{"formula": "tungsten diffusing along a symmetric Σ3 (111)[1-10] tilt grain boundary in BCC molybdenum", "xc": "DFT-PBEsol", "remark": "the same calculation in r2SCAN missed its lab check", "migration barrier of the pair of substitutional W and a vacancy on Mo sites (along [1-10]) [eV]": 1.33, "migration barrier of the pair of substitutional W and a vacancy on Mo sites (along [11-2]) [eV]": 1.33, "migration barrier of the W interstitial or interstitialcy (along [1-10]) [eV]": 1.52, "migration barrier of the W interstitial or interstitialcy (along [11-2]) [eV]": 1.53}